According to r²SCAN, CoO₂ (Pa3̄) has a net magnetic moment μ of 0.3 Bohr magnetons per atom. According to r²SCAN, IrLi₄Cs₂O₆ (P3̄m1) has a net magnetic moment μ of 0.0 Bohr magnetons per atom.